Calculated properties

[DFT (r2SCAN)] ScRh36Sn23 in R3: modulus of rigidity (G) = 48 GPa, tensile modulus = 130 GPa
[r2SCAN+rVV10] tetragonal Ba2Cd in I4/mmm: modulus of rigidity (G) = 9 GPa, tensile modulus = 23 GPa
[DFT (r2SCAN)] hexagonal Nb2CoGa3 in P63/mmc: modulus of rigidity (G) = 105 GPa, tensile modulus = 262 GPa
[DFT (r2SCAN)] antiperovskite Mn3NiN in Pm-3m: modulus of rigidity (G) = 85 GPa, tensile modulus = 212 GPa
[DFT (r2SCAN)] rhombohedral Ba16NiGe16Si15 in R3: modulus of rigidity (G) = 30 GPa, tensile modulus = 76 GPa
[DFT (r2SCAN)] tetragonal MgCd4S5 in I-4: modulus of rigidity (G) = 18 GPa, tensile modulus = 49 GPa
[DFT (r2SCAN)] orthorhombic Sc3PN in Cmcm: modulus of rigidity (G) = 90 GPa, tensile modulus = 218 GPa
[r2SCAN+U] hexagonal CaCoOTe in P63mc: modulus of rigidity (G) = 26 GPa, tensile modulus = 67 GPa
[DFT-PBEsol] orthorhombic Cs2Cd3Te4 in Ibam: modulus of rigidity (G) = 9 GPa, tensile modulus = 23 GPa
[r2SCAN+rVV10] rhombohedral Zr5P2Te4 in R-3m: modulus of rigidity (G) = 37 GPa, tensile modulus = 92 GPa
[DFT (r2SCAN)] trigonal Ba6Pd2Ag in P-31m: modulus of rigidity (G) = 8 GPa, tensile modulus = 21 GPa
[r2SCAN+rVV10] monoclinic Ag16Hg8CoSn7Se8S24 in Cm: modulus of rigidity (G) = 12 GPa, tensile modulus = 33 GPa
[DFT (r2SCAN)] Sc4TiN4 in R-3m: modulus of rigidity (G) = 86 GPa, tensile modulus = 220 GPa
[DFT (r2SCAN)] tetragonal TcBe3 in P4/mmm: modulus of rigidity (G) = 110 GPa, tensile modulus = 274 GPa
[DFT (r2SCAN)] hexagonal BaAuAs in P63/mmc: modulus of rigidity (G) = 34 GPa, tensile modulus = 85 GPa
[r2SCAN+rVV10] Hg4I7Br in P-1: modulus of rigidity (G) = 5 GPa, tensile modulus = 14 GPa
[r2SCAN+rVV10] orthorhombic CsNdZnTe3 in Cmcm: modulus of rigidity (G) = 13 GPa, tensile modulus = 31 GPa
[DFT (r2SCAN)] tetragonal Na4RuO4 in I4/m: modulus of rigidity (G) = 31 GPa, tensile modulus = 78 GPa
[DFT (r2SCAN)] Ti8C2N in C2/m: modulus of rigidity (G) = 90 GPa, tensile modulus = 228 GPa
[DFT (r2SCAN)] Hg11Cd12CoO24 in C2/m: modulus of rigidity (G) = 13 GPa, tensile modulus = 37 GPa
[DFT (r2SCAN)] MnFe3Al4 in P4/mmm: modulus of rigidity (G) = 71 GPa, tensile modulus = 181 GPa
[r2SCAN+rVV10] full-Heusler Na2TlSb: modulus of rigidity (G) = 23 GPa, tensile modulus = 54 GPa
[r2SCAN+D4] Mo7CS16 in Cm: modulus of rigidity (G) = 33 GPa, tensile modulus = 82 GPa
[DFT (r2SCAN)] olivine-type Mg2SiSe4: modulus of rigidity (G) = 27 GPa, tensile modulus = 68 GPa